Calculated properties

formula & space group & case & method & result & experiment \\
\hline
Mg$_{4}$Sn$_{3}$GeN$_{8}$ & P1, triclinic & - & PBEsol & cell volume per atom 13 A^3/atom & - \\
BaAuZnGa$_{2}$ & I$\bar{4}$m2, tetragonal & - & r2SCAN+SOC & density of states N(E) averaged over approximately E$_{F}$ ± 0.2 eV 0.547 states/eV per atom & - \\
Li$_{2}$LaYTe$_{4}$ & P2/m, monoclinic & - & r2SCAN+D3(BJ) & direction-averaged optical dielectric constant 7.250; polarization-averaged long-wavelength refractive index 2.693 & - \\
NbPd$_{6}$Sn & P4/mmm, tetragonal & - & r2SCAN+SOC & density of states N(E) averaged over approximately E$_{F}$ ± 0.2 eV 0.529 states/eV per atom & - \\
Mg$_{2}$SiO$_{4}$ & P$\bar{3}$m1, trigonal & +2.4% strain applied along the [11$\bar{2}$0] axis & HSE06+BSE & 589 nm refractive index with excitonic contributions included 1.751 & unstrained Mg2SiO4 (olivine): refractive index 1.651 (at 589 nm, mean index) \\
LiLa2NbO6 & P21/c & - & r2SCAN & computed electronic band gap 3.9 eV & - \\
Hg$_{3}$Mg$_{5}$S$_{5}$Se$_{3}$ & P3m1, trigonal & - & PET-MAD-S 1.6 (machine-learned potential) & compression modulus 53 GPa & - \\
spinel ZnGa$_{2}$O$_{4}$ & - & - & rVV10 & computed electronic band gap 2.0 eV & - \\